Computed values

crystal  case  theory  remark  C_Q(¹⁷O) [MHz]
amorphous-phase InGaZnO4  O atom (bonded to 3 Ga; 3.52 Å from the defect) at an O vacancy holding one H (charge -1; as H on metal; the missing O was bonded to 2 Ga and 1 Zn; nearest metals Zn at 1.6 Å, Ga at 1.8 Å, Ga at 1.9 Å, Zn at 3.2 Å and In at 3.3 Å)  HSE06 on r2SCAN geometries  such values missed their lab check; a learned potential made the glass; it may ionize in a larger cell; metals trap two of the electrons, and in HSE06 such forms are almost never as stable as charge +1  5.85